Calculations on vanadium at the Ti position in TiMnO3-I (sublattice concentration 1/8) with PBEsol yield a substitution energy of 2.33 eV.
Calculations on the (010) surface of SnHfS3 (space group Pnma) (5.5 Å film) with HSE06 yield an ionization potential of 6.28 eV.
Calculations on Al2Ga (space group C2/m) with revPBE+D3(BJ) yield a density of states within about 0.2 eV of the Fermi level of 0.394 states/eV per atom.
Calculations on TiCo (space group Pm-3m) with PET-OMat-S (machine-learned potential) yield a volume of 13.3 Å³ per atom.
With PBEsol, we obtain for the (100) surface of NaLaCd4P4 (space group P2/m) (21.0 Å film) an ionization potential of 4.32 eV.
With r2SCAN, we obtain for VTiHf2O8 (space group Pm) a largest spin moment on one atom of 0.982 μB.
Calculations on 3R-MoS2 with PBE+D3(BJ) yield a lattice constant a of 3.152 Å, a lattice constant c of 17.96 Å, a density of 5.160 g/cm³, a mean distance to the nearest neighbour of 2.399 Å and a mean spacing of the layers of 5.987 Å. In experiments on it, a = 3.16, c = 18.45 Å (rhombohedral) and the density is 5.0098 g/cm³ (3R, single crystal).
With PBE+D3, we obtain for a freestanding sheet of BiSbTe3 (space group C2/m) (2-layer slab) a cleavage energy of 0.43 J/m².
With PBEsol, we obtain for the neutral V(Te) defect in GaInTe2 (space group R-3m) (supercell size: 28 atoms) (remark: doubtful) a density of states within about 0.4 eV of the Fermi level of 0.424 states/eV per atom.
With PBEsol, we obtain for a (11-20)-oriented surface of TiCs2Cl3Br3 (space group R3m) (film thickness 14.8 Å) a surface energy of 0.09 J/m².
Calculations on the (010) surface of Hf3TiN2 (space group Amm2) (3.7 Å film) with PBEsol yield a density of states within about 0.2 eV of the Fermi level of 0.931 states/eV per atom.
With GFN1-xTB (tight binding), we obtain for α-Sn (space group Fd-3m) a highest zone-centre vibration of the computed cell of 214.8 cm⁻¹.
With vdW-DF-cx, we obtain for the neutral V(Ti) defect in FeOCl-type TiNBr (24-atom simulation cell, with respect to the elemental phases) (remark: doubtful: it includes the strain energy of another functional's geometry) a formation energy of 10.80 eV.
With PBE, we obtain for a (110)-oriented surface of PtSnS4 (space group Imma) (film thickness 10.2 Å) an ionization potential of 5.74 eV.
With PBE, we obtain for the Pb(Al) defect (3-fold site) in Al2NP (space group P3m1) (sublattice concentration 1/18) a substitution energy of 1.85 eV.
With PBE, we obtain for the (11-20) surface of Ca4Sb2Se (space group P-6m2) (12.4 Å film) an ionization potential of 3.62 eV.